First-principles data

Formula & Symmetry & System & Method & Remark & Result \\
\hline
monoclinic ZrO$_2$ & - & Si$_{\mathrm{Zr}}$ center, charge +1, spin 1/2, about C1 symmetry, nucleus: O with 3 Zr at 2.08 to 2.17 Å, 2.71 Å from the atom with the most spin & HSE & - & smallest-magnitude principal value of the ¹⁷O hyperfine tensor -0.59 MHz; ¹⁷O HFC principal value A$_{ii}$ (second largest in magnitude) -0.96 MHz; ¹⁷O HFC principal value A$_{ii}$ (greatest in magnitude) -15.0 MHz; core contribution to the ¹⁷O Fermi contact term 3.81 MHz \\
one Ga atom on free-standing pristine monolayer 1T-ZrS2 & - & - & HSE06+rVV10 on r²SCAN+rVV10 geometries & not checked against measurements; may not be converged & permeation barrier across the sheet, referenced to the landing site 4.40 eV \\
the gas-phase reaction SiH3I → SiH2I + H & - & - & a collision-limit estimate on ωB97M-V//PBE0-D3(BJ) & not checked against measurements & upper-bound log10 k(p→∞) at 200 °C, with k in s⁻¹ -24.4; upper-bound log10 k(p→∞) at 300 °C, with k in s⁻¹ -17.2; upper-bound log10 k(p→∞) at 400 °C, with k in s⁻¹ -12.0 \\
Ta$_5$Ni$_4$P$_4$ & I4/m & r2SCAN lattice parameters and atomic positions & LAK + Boltzmann transport with a constant mean free path & the same calculation in r2SCAN missed its lab check & weak-field ordinary Hall coefficient at 295 K with the magnetic field along the a axis 2.86 ×10⁻¹⁰ m³/C; weak-field ordinary Hall constant at 295 K for a c-axis field (positive if hole-like) 1.81 ×10⁻¹⁰ m³/C; orientationally averaged weak-field ordinary Hall coefficient at 295 K 2.51 ×10⁻¹⁰ m³/C \\
amorphous InGaZnO4 (cooled at 270 K/ps) & - & In atom (neighbours O at 2.06, 2.11, 2.11, 2.17 and 2.20 Å; H at 2.06 Å; nearest metal Zn at 3.17 Å; 2.06 Å from the defect) at interstitial H (charge 0; as H on metal; nearest metals Zn at 1.7 Å, In at 2.1 Å, Ga at 2.7 Å, Zn at 2.8 Å and Ga at 3.0 Å) & HSE06 on r²SCAN geometries & a learned potential made the glass; the structure isn't a minimum in HSE06; this form is never the stable one in HSE06 & integrated s spin density within the atom's PAW sphere -0.011 electrons; atomic p spin population (PAW sphere) -0.003 electrons; d contribution to the atomic spin moment inside the PAW sphere 0.020 electrons \\
amorphous mixed oxide of indium, gallium and zinc in the atomic proportions 1:3:2 & - & O atom (of a hydroxyl; neighbours Ga at 1.88 Å (which has 4 O), Zn at 1.97 Å (4 O), Zn at 2.39 Å (5 O); H at 0.981 Å; 0.98 Å from the defect) at interstitial H (charge +1; as a hydroxyl; nearest metals Ga at 2.3 Å, Zn at 2.4 Å, Zn at 2.7 Å, Zn at 2.7 Å and Ga at 3.2 Å), smeared by 1 eV, energy axis anchored to the peak position measured for ZnO & LAK with a full core hole on r²SCAN geometries & not checked against measurements; a learned potential made the glass & maximum cross-section σ$_{max}$ of the 1st of 2 O K-edge absorption peaks 1.86 Mb; absolute height of the 2nd of 2 peaks in the oxygen K-edge absorption spectrum 0.55 Mb \\
gaseous Rh(O)H2 & - & name: dihydridooxorhodium & ωB97M-V//ωB97X-D3(BJ) & - & change in cation energy upon geometry optimization from the neutral structure (cation rearranges) -0.98 eV; energy change of the anion on relaxation from the neutral geometry -0.13 eV \\
Li/1H-WSe$_2$ free-standing monolayer with a four-Se vacancy cluster made of two adjacent empty columns (one Li atom) & - & - & HSE06+rVV10 on r²SCAN+rVV10 geometries & not checked against measurements; assumes that the spin changes freely & permeation barrier across the sheet, referenced to the landing site 1.26 eV \\